Simulation summary

Compound & Symmetry & Case & Functional & S (ne = 10¹⁹ cm⁻³, T = 600 K, τ⁻¹ ∝ DOS) [uV/K] & Thermopower at 600 K for 10¹⁹ cm⁻³ hole doping with a scattering rate proportional to the density of states [uV/K] \\
\hline
rhombohedral K3Au3P2 & R-3m & temperature: 600, doping: 19 & scattering in proportion to the density of states in r2SCAN & -267 & 421 \\
rhombohedral Rb3Au3P2 & R-3m & temperature: 600, doping: 19 & scattering in proportion to the density of states in PBEsol & -352 & 426 \\